{"compound": "I4/mmm Gd2BiO2(001) on Pm-3m SrTiO3(100)", "method": "r²SCAN+rVV10", "shortest distance across [Å]": 2.59, "interface dipole [eV]": 0.150}
{"compound": "hexagonal ZnO (0001)A/cubic C (111) junction", "method": "r²SCAN+rVV10", "shortest distance across [Å]": 1.35}
{"compound": "trigonal PdTe2 (0001)/cubic SrTe (100) junction", "method": "r²SCAN+rVV10", "shortest distance across [Å]": 3.51, "interface dipole [eV]": 0.748}
{"compound": "cubic Au (111)/cubic Y2O3 (110) junction", "method": "r²SCAN+rVV10", "shortest distance across [Å]": 2.27, "interface dipole [eV]": 1.57}
{"compound": "cubic YAg (110)/InSe (0001) [P6_3/mmc] junction", "method": "r²SCAN+rVV10", "shortest distance across [Å]": 2.66, "interface dipole [eV]": -1.93}
{"compound": "P6/mmm AlB2(10-12) on Fdd2 Sr3P4(100), fit 3", "method": "r²SCAN+rVV10", "shortest distance across [Å]": 1.98}
{"compound": "hexagonal HfB2 (0001)/rhombohedral CaSnO3 (0001) junction", "method": "r²SCAN+rVV10", "shortest distance across [Å]": 2.04, "interface dipole [eV]": 4.35}
{"compound": "hexagonal CdS (0001)A/rhombohedral RbLaS2 (0001) junction", "method": "r²SCAN+rVV10", "shortest distance across [Å]": 2.72, "interface dipole [eV]": 3.80}
{"compound": "P6/mmm YSi2(10-10) on F-43m CdS(110)", "method": "r²SCAN+rVV10", "shortest distance across [Å]": 2.55, "interface dipole [eV]": -0.217}
{"compound": "cubic C (111)/cubic YNiSb (110) junction, lattice match 2", "method": "r²SCAN+rVV10", "shortest distance across [Å]": 1.98}
{"compound": "orthorhombic ZrGe2 (010)/cubic SnTe (110) junction", "method": "r²SCAN+rVV10", "shortest distance across [Å]": 2.79, "interface dipole [eV]": -0.538}
{"compound": "hexagonal MoP (10-10)/orthorhombic ZrO2 (100) junction", "method": "r²SCAN+rVV10", "shortest distance across [Å]": 1.65, "interface dipole [eV]": 0.872}
{"compound": "cubic TiN (100)/hexagonal LaSeF (10-10) junction", "method": "r²SCAN+rVV10", "shortest distance across [Å]": 2.05, "interface dipole [eV]": -0.287}
{"compound": "P63/mmc Sr(0001) on C2/c Nb2O5(100)", "method": "r²SCAN+rVV10", "shortest distance across [Å]": 2.35, "interface dipole [eV]": -2.09}
{"compound": "orthorhombic Cu3Al (001)/tetragonal SrHCl (001) junction", "method": "r²SCAN+rVV10", "shortest distance across [Å]": 2.48, "interface dipole [eV]": 0.917}
{"compound": "P-3m1 Sc2C(0001) on P63/m Si3N4(10-10)", "method": "r²SCAN+rVV10", "shortest distance across [Å]": 2.15, "interface dipole [eV]": -0.815}
{"compound": "cubic Ag (100)/cubic Dy2O3 (110) junction", "method": "r²SCAN+rVV10", "shortest distance across [Å]": 2.38, "interface dipole [eV]": 1.63}
{"compound": "cubic Au (110)/orthorhombic Sr2GeSe4 (100) junction, lattice match 4", "method": "r²SCAN+rVV10", "shortest distance across [Å]": 2.51, "interface dipole [eV]": 1.76}
{"compound": "Fm-3m InTe(100) on Cmcm Pd3S(001), fit 2", "method": "r²SCAN+rVV10", "shortest distance across [Å]": 2.60, "contact potential [eV]": 0.221}
{"compound": "I4/mcm Pt3Ge(112) on F-43m YPtSb(110)", "method": "r²SCAN+rVV10", "shortest distance across [Å]": 2.38, "interface dipole [eV]": 1.48}
{"compound": "hexagonal Re (0001)/trigonal BaMg2Sb2 (0001) junction", "method": "r²SCAN+rVV10", "shortest distance across [Å]": 2.79, "interface dipole [eV]": 1.93}
{"compound": "tetragonal CoGa3 (100)/hexagonal CrSi2 (10-10) junction", "method": "r²SCAN+rVV10", "shortest distance across [Å]": 2.24}
{"compound": "cubic C (110)/cubic Lu2O3 (110) junction", "method": "r²SCAN+rVV10", "shortest distance across [Å]": 1.45}
{"compound": "hexagonal V2AlC (10-10)/monoclinic AlWO4 (20-1) junction", "method": "r²SCAN+rVV10", "shortest distance across [Å]": 1.85, "interface dipole [eV]": -1.18}